First-principles data

[r²SCAN] δ′-niobium(III) nitride, interstitial F atom (F_i): Eb of one added F atom = -1.09 eV, relaxation volume of one F interstitial = 11.1 Å3, change in total magnetic moment of the cell on adding one F atom = 0.00 μB
[r²SCAN] tetragonal Fe2GeSi (space group P4/mmm), interstitial F atom (F_i): Eb of one added F atom = -1.93 eV, relaxation volume of one F interstitial = 35.7 Å3, change in total magnetic moment of the cell on adding one F atom = 1.66 μB
[r²SCAN] orthorhombic Cu7Ag (space group Pmmm), interstitial F atom (F_i): Eb of one added F atom = 0.86 eV, relaxation volume of one F interstitial = 15.6 Å3, change in total magnetic moment of the cell on adding one F atom = 0.00 μB
[revTPSS] AlHf4N3 (space group P63/mmc), interstitial F: Eb of one added F atom = 2.88 eV, relaxation volume of one F interstitial = 4.2 Å3, change in total magnetic moment of the cell on adding one F atom = 0.00 μB